Crystal, Symmetry, Functional, Calculated energy by which the lowest direct gap exceeds the band gap with the DD-RSH-CAM functional [eV]
BiAsO4, I41/amd, DD-RSH-CAM with spin-orbit coupling, 0.06